Task: estimate the PBE0-D3(BJ) on r²SCAN+rVV10 geometries result for one N2 molecule in a-GeS$_{2}$ (min.-energy site, 1 cell, d(center–nearest atom) = 3.32 Å in pristine glass, min. contact d(N···S) = 3.13 Å) (remark: not checked against measurements; a learned potential made the glass).
Answer: solution energy (from the free gas, negative if bound) -0.22 eV

Q: What does optB86b-vdW on r²SCAN geometries give for Ta$_{\mathrm{Ti}}$ in cubic titanium(IV) carbide (No. 225) (remark: not checked against measurements)?
A: The solution energy (against bulk Ta and bulk Ti) is -0.04 eV.